- α-BaZrP2O8 in C2/m, no. 12, Cl-for-O substitution (site 2 of 3), sublattice concentration 1/32: DFT-r2SCAN cell spin magnetic moment 1 μ_B, largest local magnetic moment (spin contribution) 0.229 μ_B